Computed values

PBEsol on HSE06 geometries gives substitutional Cu on the B site in boron nitride (BN) (F-43m) (charge +1, spin 3/2, about Td symmetry, nucleus: Cu with 4 N at 1.80 Å, part of the defect and with the most spin) (remark: not checked against measurements) a C<sub>Q</sub>(⁶³Cu) of 0.00 MHz. r²SCAN gives an O atom (bonded to 3 In and 1 Zn; to 3 In without the defect; 3.39 Å from the defect) at interstitial H (charge +1; as a hydroxyl; nearest metals In at 2.6 Å, Ga at 2.7 Å, In at 2.7 Å, In at 2.8 Å and In at 2.8 Å) in amorphous indium gallium zinc oxide with an atomic ratio of In:Ga:Zn = 3:1:1 (remark: such values missed their lab check; a learned potential made the glass) a ¹⁷O quadrupolar coupling constant C_Q of -2.76 MHz and a quadrupole asymmetry parameter η of 0.62.